Cu₃Mg₂TaO₆ (space group C2/m) was studied in r2SCAN+U, where its total magnetic moment per atom equals 0.0 Bohr magnetons per atom. Ag₃Ge₅P₆ (space group I4̄3m) was studied in r2SCAN+rVV10, where its total magnetic moment per atom equals 0.0 Bohr magnetons per atom. Within anisotropic Eliashberg theory in r2SCAN, Zr₄MoTc₇ (space group P3̄m1) (spin-orbit: if heavy) is found to have a superconducting transition temperature from anisotropic Eliashberg theory in r2SCAN, including any correction for spin-orbit coupling of 15.0 K. Mg₃Al₃N₅ (space group R3m) was studied in DD-RSH-CAM, where its calculated E_gap equals 4.1 eV.